When tetragonal CaMgLaAg in P4mm is calculated with HSE06, the bulk modulus B is 34 GPa.
When orthorhombic CaCuGa₂Si in Imm2 is calculated with PBEsol, the bulk modulus B is 80 GPa.
When orthorhombic LaInAlSn in Pmmm is calculated with PET-OMAD-S (machine-learned potential), the bulk modulus B is 64 GPa.
When trigonal Ga₂Al₂N₃P in P3m1 is calculated with HSE06, the bulk modulus B is 157 GPa.
We ran PBEsol on monoclinic Li₂AlGaI₈ in C2 (remark: doubtful: it relaxed to a cell whose proportions differ from the given one's by over 8%) and found that its bulk modulus B is 6 GPa.
We ran PBEsol on tetragonal Zr₄TiGa in P4/mmm and found that its bulk modulus B is 106 GPa.
When tetragonal W₂SiP in P4mm is calculated with PBEsol, the bulk modulus B is 255 GPa.
When trigonal Bi₄Sb₂Se₃ in P3̄m1 is calculated with LDA, the bulk modulus B is 52 GPa.